Simulation summary

Formula	Space group	System	Functional	Remark	Result
Ge replacing one Rh atom at a depth of 0.5 Å in Si-terminated RhSi(011) (MnP structure)	-	Ge relaxes to an off-site position, axes chosen so that b < a < c	rev-vdW-DF2	this method missed its lab check on pure metals; metastable, as the impurity lies lower away from the site	substitution energy of Ge for Rh relative to bulk Ge and bulk Rh 1.50 eV
monoclinic HfO2	P21/c	interstitial Mo, in its lowest form at each charge	HSE06	the supercell may bias an open shell's anisotropy; not checked against measurements	formation energy relative to the unstrained crystal at -1.5% hydrostatic volume strain, charge +1, Fermi energy at the valence band edge 302 meV; formation energy relative to the unstrained crystal at +1.5% hydrostatic volume strain, charge +1, Fermi energy at the valence band edge -288 meV; change in defect formation energy at -2% biaxial strain in the (001) plane for charge state +1, with the Fermi level at the VBM 114 meV; change in defect formation energy at +2% biaxial strain in the (001) plane for charge state +1, with the Fermi level at the VBM -180 meV; formation energy relative to the unstrained crystal at -1% strain under [100] uniaxial stress, charge +1, Fermi energy at the valence band edge 77 meV; formation energy relative to the unstrained crystal at +1% strain under [100] uniaxial stress, charge +1, Fermi energy at the valence band edge -71 meV
wurtzite GaN	P63mc	Ti on Ga's site	HSE06	this method missed its lab check on levels	emission linewidth at 300 K for hole capture by the 0 charge state 0.57 eV
surface reaction NO(ads) → N(ads) + O(ads) on Si-terminated C49-phase TiSi2(021) (a < c < b setting)	-	-	r2SCAN+rVV10//rev-vdW-DF2	the same calculation in rev-vdW-DF2 missed its lab check; the surface itself rearranges	reaction barrier measured from the adsorbed reactant 0.11 eV
4H-SiC	P63mc	Ir on Si's site, 4H polytype, hexagonal (h) Si site, charge +1	HSE06	from a small supercell, whose images affect the defect strongly	Ir–C interatomic distance (3 closest C neighbours) 1.97 Å; stretching force constant between iridium and each of its 3 nearest carbon atoms 13.0 eV/Å²; d(Ir–C) for the 4th nearest C atom 2.00 Å; Ir–C stretching force constant for the 4th nearest C atom 12.7 eV/Å²
amorphous indium gallium zinc oxide with an atomic ratio of In:Ga:Zn = 2:2:1	-	O atom (of a hydroxyl; neighbours Ga at 2.07 Å (which has 5 O), In at 2.27 Å (5 O), In at 2.35 Å (6 O); H at 0.969 Å; 0.97 Å from the defect) at interstitial H (charge -1; as a hydroxyl; nearest metals Ga at 2.4 Å, In at 2.6 Å, In at 2.7 Å, In at 3.2 Å and In at 3.2 Å)	r2SCAN	not checked against measurements; a learned potential made the glass; metals trap two of the electrons, and in HSE06 such forms are almost never as stable as charge +1; includes a lasting rearrangement of the glass; without the cell's charged background, about 0.2 eV higher per unit of positive charge; with the core hole its sign may differ	initial-state O 1s binding energy relative to the average for oxygen in the defect-free film 0.25 eV; defect-induced initial-state shift in the O 1s binding energy of the same atom 0.50 eV
gaseous Ir(EtCp)(cod)	-	cod: 1,5-cyclooctadiene	PBE0-D3(BJ)	-	permanent electric dipole moment 1.25 D; E_HOMO -5.56 eV; calculated HOMO–LUMO energy gap 5.35 eV; ZPVE 851.4 kJ/mol; molar entropy in the standard state at 298 K 506 J/(mol K)
overall reaction Ni(CO)4(g) + 2 SiH4(g) = NiSi2(s) + 4 CO(g) + 4 H2(g)	-	-	RPBE//rev-vdW-DF2	this method missed its lab check, putting depositions too far uphill	ΔE_rxn (electronic) 1.70 eV; reaction free energy at 200 °C with each gas at 1 bar -1.50 eV; reaction free energy at 300 °C with each gas at 1 bar -2.10 eV; reaction free energy at 400 °C with each gas at 1 bar -2.70 eV
amorphous In-Ga-Zn oxide (In:Ga:Zn = 3:1:2)	-	O atom (bonded to 4 In; 2.68 Å from the defect) at an O vacancy (charge 0; the missing O was bonded to 4 In; nearest metals In at 1.7 Å, In at 2.1 Å, In at 2.2 Å, In at 2.4 Å and Ga at 3.4 Å)	HSE06 on r2SCAN geometries	such values missed their lab check; a learned potential made the glass; includes a lasting rearrangement of the glass	C_Q (e²qQ/h) of ¹⁷O -3.44 MHz
a regular Si-Si bond with added NH near the interface of nitrided SiO2 on Si(001)	-	1.2 Å into the Si from interface 1	TASK	one site in one model; shallow levels aren't counted; a lower structure may be missing	stable defect charge state q from VBM to CBM of Si 0.00 e
NbB2	P6/mmm	migration of the Nb vacancy, diffusion of the material's own atoms	RPBE on r2SCAN geometries	not checked against measurements; activation energies built on it missed their lab check	migration barrier within the (001) plane 5.84 eV; upper bound on the 3D migration barrier 8.08 eV
P6_3mc ZnO with a substitutional Hf_Zn concentration of 5.9×10²⁰ cm⁻³ (1.39% of Zn sites)	-	periodic arrangement of neutral dopant atoms, cell size and shape as in the undoped r2SCAN bulk	r2SCAN	not checked against measurements	spin–orbit coupling (SOC) contribution to the Fermi level position above the conduction band bottom for rigid-band filling of the pure host to the same electron density 0.001 eV
amorphous indium gallium zinc oxide with an atomic ratio of In:Ga:Zn = 1:3:2	-	O atom (bonded to 1 In, 1 Ga and 1 Zn; 3.24 Å from the defect) at an O vacancy (charge +2; the missing O was bonded to 1 In and 2 Ga; nearest metals Ga at 2.3 Å, In at 2.3 Å, Ga at 2.8 Å, Ga at 3.2 Å and Ga at 3.2 Å)	r2SCAN	not checked against measurements; a learned potential made the glass; without the cell's charged background, about 0.2 eV higher per unit of positive charge; with the core hole its sign may differ	initial-state O 1s binding energy relative to the average for oxygen in the defect-free film 0.09 eV; defect-induced initial-state shift in the O 1s binding energy of the same atom 0.09 eV
a-InGaZnO4 (low density, 5.53 g/cc)	-	O atom (bonded to 2 Ga and 2 Zn at 1.88 to 2.23 Å), quenched structure 2, no defects	r2SCAN with semicore states	such values missed their lab check; a learned potential made the glass	C_Q (e²qQ/h) of ¹⁷O 3.97 MHz
near-interface N dangling bond back-bonded to three Ga for Si3N4 on polar GaN faces	-	0.9 Å into the GaN from interface 2, the N face, (000-1), of GaN against Si3N4, total charge 0, reaction: N-H + H′2 → N-H′ + HH′	HISS	one path at one site in one model; not checked against measurements	reaction energy 0.67 eV
Pca2₁ ZrO2 with 6.25% Ga on cation sites, compensated by vacancies on 1.56% of O sites	-	(111) thin film under -1% epitaxial strain, equal biaxial, one Zr30Ga2O63 SQS supercell, single-domain, Cartesian 1 along the longest lattice vector of the polar cell, 3 along +P with fluorite as the zero of polarization	PBEsol	not checked against measurements; the polar phase is strongly distorted	elastic stiffness coefficient c11 (Voigt notation) 328 GPa; elastic stiffness coefficient c22 (Voigt notation) 380 GPa; elastic stiffness coefficient c33 (Voigt notation) 384 GPa; elastic stiffness coefficient c23 (Voigt notation) 133 GPa; elastic stiffness coefficient c13 (Voigt notation) 118 GPa; elastic stiffness coefficient c12 (Voigt notation) 137 GPa
V2N	P-31m	Ru(V)	PBEsol on r2SCAN geometries	not checked against measurements	Ru impurity formation energy, referenced to bulk Ru and bulk V 2.06 eV
the aqueous cleavage of the Si-H bond of Si(OSiH3)3-H (a cluster model of silicon's native oxide) by HF with H3O⁺	-	3 further explicit waters, etchant at 1 mol/L, its parts already together, associative path	ωB97M-V/SMD//B3LYP-D4	this method missed its lab check	Gibbs free energy of association of the separated reactants into the reactant complex at 25 °C 41.8 kJ/mol; G_rel of the 1st TS (Si–F formation with 2-fold H transfer, 25 °C, separated reactants as reference) 74.1 kJ/mol; ΔG of the adduct intermediate with respect to the separate reactants at 25 °C 65.7 kJ/mol; Gibbs free energy of TS2 (Si–H bond cleavage with H transfer) relative to the separated reactants at 25 °C 97.3 kJ/mol; ΔG(separated reactants → product complex) at 25 °C -73.6 kJ/mol
gaseous AlH(iBu)	-	name: hydrido(isobutyl)aluminium	r2SCAN-D4//ωB97X-D3(BJ)	-	adiabatic ionisation energy 6.22 eV
amorphous Ta2O5 between TiN(001) electrodes with 5.2 more O per nm²	-	O atom (bonded to 2 Ta at 1.86 to 1.92 Å with an angle of 154°; 4.0 Å into the amorphous Ta2O5 from the electrode's outer plane) in a stack	PBEsol ΔSCF on r2SCAN geometries	atoms' shifts narrowly missed their lab check; one small model of the interface; the oxide's binding energies are probably too high	Fermi-level-referenced O 1s binding energy (calibrated with one measured line) 530.48 eV
α-quartz SiO2	P3_221	P(Si), charge 0, spin 1/2, about C2 symmetry, nucleus: Si with 4 O at 1.60 to 1.63 Å, 3.06 Å from the atom with the most spin, mean of 2 alike	PBEsol on HSE06 geometries	this charge is never the stable one	site spin magnetisation (Voronoi-cell integration) 0.002 electrons
yttrium and titanium co-doped monoclinic ZrO2 (P21/c) on 6.25% and 3.12% of cation sites respectively, with 1.56% of O sites vacant for charge compensation	-	zero external stress, random alloy modelled by one Zr29Y2TiO63 SQS	r2SCAN+rVV10	-	effective coordination of Y atoms 6.7; mean bond length around Y 2.260 Å; effective coordination of Zr atoms 6.6; mean bond length around Zr 2.140 Å; effective coordination of Ti atoms 5.3; mean bond length around Ti 1.966 Å
(0001) surface of α-Al2O3 with 10.2 HCl per nm² adsorbed on the clean surface	-	1.37 nm² surface cell	r2SCAN+rVV10	a rebuilt layer, which a real surface needn't reach	initial-state mean Bader charge of the surface aluminum atoms that go on to bond 1 added Cl 2.55 e; average Bader charge on surface Al atoms with 1 added Cl, after surface modification 2.56 e; initial mean bond distance to back-bonded O neighbors, intact bonds, for surface Al that takes up 1 added Cl 1.687 Å; avg. Al-O back bond length, modified surface, intact bonds, surface Al with 1 added Cl 1.764 Å
gas-phase dissociation SnCl3(StBu)⁺ → SnCl2(StBu) + Cl⁺	-	-	ωB97M-V//ωB97X-D3(BJ)	not checked against measurements	dissociation energy (T = 0 K) 7.50 eV
surface decomposition of SiF2I2* to SiFI2* + F* on the Si termination of NbSi2(10-12)	-	-	optB88-vdW//rev-vdW-DF2	the same calculation in rev-vdW-DF2 missed its lab check; a lower path, on which other bonds change too, may exist; DFT didn't follow the whole path	reaction barrier measured from the adsorbed reactant 0.64 eV; apparent activation energy relative to the gas-phase reactant 0.04 eV
CaF2-type PtGa2	-	r2SCAN-optimized geometry	r2SCAN	-	ρ₀λ product (constant mean free path approximation) 8.13 ×10⁻¹⁶ Ω m²
Si-I	-	(V(Si) + O(i)) complex, total spin moment of 0 μB in the 0 charge state and 1 μB in the -1 charge state	HISS	a lower electronic state was found; such values missed their lab check	Franck–Condon shift dFC in charge state 0, from the geometry of charge state -1 0.16 eV; S (q = 0, from the q = -1 geometry) 11; 1D effective phonon energy ħΩ, charge 0, 0/-1 CCD 14 meV; Franck–Condon shift dFC in charge state -1, from the geometry of charge state 0 0.20 eV; S (q = -1, from the q = 0 geometry) 12; 1D effective phonon energy ħΩ, charge -1, 0/-1 CCD 17 meV
Cl dopant at the O site of amorphous Ga-Zn-O with cation ratio Ga:Zn = 1:2	-	O site, d(O–Zn) = 1.90, 1.92, 1.95, 2.04 Å in the pristine structure	DD-PBE0	a learned potential made the glass; not checked against measurements; one site in one model; includes a lasting rearrangement of the glass	O vacancy filling energy relative to ½Cl2 (q = 0 empty, q = +1 filled, EF at the CBM, negative if exothermic) -1.07 eV; O vacancy filling energy relative to ½Cl2 (q = +2 empty, q = +1 filled, EF at the CBM, negative if exothermic) -2.81 eV
surface reaction CCHCHCC_ads → CHCHC_ads + C2_ads at the Al/Sc-terminated (111) surface of Al3Sc	-	-	RPBE//rev-vdW-DF2	the surface itself rearranges	reaction barrier measured from the adsorbed reactant 1.38 eV
gas-phase reaction Al(N(CH3)2)2(hfac) → AlH(N(CH3)2)(hfac) + CH3NCH2	-	hfac: hexafluoroacetylacetonate	ωB97M(2)//PBE0-D3(BJ)	not checked against measurements	reaction enthalpy at 298 K 165.7 kJ/mol
extra Ir atom in fluorosilicate glass (SiOF) with 7% F	-	averaged over the lowest-energy site in each cell	r2SCAN+rVV10 on r2SCAN geometries	not checked against measurements; the glass is a bond-switching model	transition level ε(2+/+) measured from the VBM 1.34 eV; transition level ε(+/0) measured from the VBM 2.36 eV; transition level ε(0/−) measured from the VBM 4.35 eV
Pca2₁ HfO2 with 3.12% Ca on cation sites, compensated by vacancies on 1.56% of O sites	-	Hf31CaO63 SQS (one configuration), (111) film strained biaxially by -2%, collective polarization reversal with role reversal of polar and spacer layers	PBEsol	the same calculation in r2SCAN+rVV10 missed its lab check; real films switch at far lower fields	forward-switching intrinsic Ec, from the steepest gradient of the energy–polarization path 12.2 MV/cm; intrinsic coercive field from the maximum slope of the switching path, backward 8.9 MV/cm